First-principles data

compound	system	functional	remark	⁷¹Ga quadrupolar coupling constant C_Q [MHz]
amorphous InGaZnO4 of low density (5.53 g/cm³)	Ga atom (bonded to 4 O; 3.88 Å from the defect) at an O vacancy holding two H (charge +2; as one H on metal and a hydroxyl; the missing O was bonded to 1 In and 2 Ga; nearest metals Ga at 1.7 Å, In at 2.2 Å, Ga at 2.5 Å, Zn at 3.0 Å and Ga at 3.5 Å)	LAK on r²SCAN geometries	such values missed their lab check; a learned potential made the glass	-10.3